DFT results

Q: What does r2SCAN meta-GGA give for La$_3$FeGaS$_7$ (space group P6$_3$)?
A: The mean spins with what they induce (Fe) is 3.88 μB.

Q: What does r2SCAN meta-GGA give for SrTiOsO$_6$ (space group C2)?
A: The mean spins with what they induce (Os) is 2 μB.

Task: estimate the r2SCAN meta-GGA result for Cs3K2OsO6 (space group C2/m).
Answer: mean spins with what they induce (Os) 0.98 μB

Q: What does r2SCAN meta-GGA give for Cs2MnTe2 (space group Ibam)?
A: The mean spins with what they induce (Mn) is 4.89 μB.

Task: estimate the r2SCAN meta-GGA result for MgMn$_2$Se$_3$ (space group Immm).
Answer: mean spins with what they induce (Mn) 4.87 μB

Task: estimate the r2SCAN meta-GGA result for Ba$_2$FeReO$_6$ (space group I4/mmm).
Answer: mean spins with what they induce (Fe) 3 μB

Q: What does r2SCAN meta-GGA give for Ni$_2$CoSi (space group P2$_1$/m)?
A: The mean spins with what they induce (Co) is 1.72 μB.

Task: estimate the r2SCAN+U result for Sr$_2$YCoO$_6$ (space group I4/mmm).
Answer: mean spins with what they induce (Co) 2 μB

Task: estimate the r2SCAN+rVV10 result for K$_2$ReCl$_4$F$_2$ (space group I4/mmm).
Answer: mean spins with what they induce (Re) 3 μB

Task: estimate the r2SCAN+U result for brannerite-type MnV$_2$O$_6$.
Answer: mean spins with what they induce (Mn) 5 μB

Task: estimate the r2SCAN meta-GGA result for SrScRuO6 (space group P312).
Answer: mean spins with what they induce (Ru) 0.99 μB

Task: estimate the r2SCAN+U result for double perovskite Ca$_2$CrSbO$_6$.
Answer: mean spins with what they induce (Cr) 3 μB

Q: What does r2SCAN meta-GGA give for Sr2FeSnO6 (space group P4/mmm, tetragonal)?
A: The mean spins with what they induce (Fe) is 3.98 μB.

Task: estimate the r2SCAN meta-GGA result for Ac2TcO6 (space group P21/c).
Answer: mean spins with what they induce (Tc) 1 μB

Task: estimate the r2SCAN+U result for BiFeSbO$_6$ (space group P-3).
Answer: mean spins with what they induce (Fe) 5 μB

Q: What does r2SCAN+U give for TlBiMnF$_6$ (space group P-31c)?
A: The mean spins with what they induce (Mn) is 5 μB.

Task: estimate the r2SCAN meta-GGA result for Sc$_2$TiZnC (space group P4/mmm).
Answer: mean spins with what they induce (Ti) 0.47 μB

Task: estimate the r2SCAN meta-GGA result for Na$_2$Tl$_3$RuO$_6$ (space group C2/m).
Answer: mean spins with what they induce (Ru) 1.29 μB

Q: What does r2SCAN+U give for Li$_2$FeGeO$_4$ (space group Pmn2$_1$)?
A: The mean spins with what they induce (Fe) is 4 μB.

Q: What does r2SCAN meta-GGA give for monoclinic K$_2$AgF$_4$?
A: The mean spins with what they induce (Ag) is 1 μB.

Q: What does r2SCAN meta-GGA give for YMnCuSi$_2$ (space group I-4m2)?
A: The mean spins with what they induce (Mn) is 3.53 μB.

Task: estimate the r2SCAN+U result for Bi2FeSnO6 (space group P21/c, monoclinic).
Answer: mean spins with what they induce (Fe) 4 μB

Task: estimate the r2SCAN+U result for SrLaNiRuO$_6$ (space group Pc).
Answer: mean spins with what they induce (Ni) 2 μB and mean spins with what they induce (Ru) 3 μB

Q: What does r2SCAN+U give for krausite (KFe(SO$_4$)$_2$·H$_2$O)?
A: The mean spins with what they induce (Fe) is 5 μB.

Q: What does r2SCAN meta-GGA give for KGdCuO$_3$ (space group C2/m)?
A: The mean spins with what they induce (Gd) is 6.99 μB and the mean spins with what they induce (Cu) is 0.61 μB.

Task: estimate the r2SCAN meta-GGA result for CuNi2SeS2 (space group Cmc21).
Answer: mean spins with what they induce (Ni) 1.28 μB

Q: What does r2SCAN+U give for NiGa$_2$MoO$_6$ (space group C2/c)?
A: The mean spins with what they induce (Ni) is 2 μB and the mean spins with what they induce (Mo) is 2 μB.

Task: estimate the r2SCAN meta-GGA result for Ba$_3$CrSb$_2$O$_9$ (space group P-3m1).
Answer: mean spins with what they induce (Cr) 3.53 μB

Q: What does r2SCAN meta-GGA give for Ti$_4$MnPd (space group P4/mmm)?
A: The mean spins with what they induce (Mn) is 1.92 μB.

Task: estimate the r2SCAN+U result for maricite NaNiPO$_4$ (space group Pnma).
Answer: mean spins with what they induce (Ni) 2 μB

Task: estimate the r2SCAN meta-GGA result for Ni$_2$PtCu$_5$ (space group I4/mmm).
Answer: mean spins with what they induce (Ni) 0.25 μB

Q: What does r2SCAN meta-GGA give for LaCoIn (space group Pnma)?
A: The mean spins with what they induce (Co) is 1.01 μB.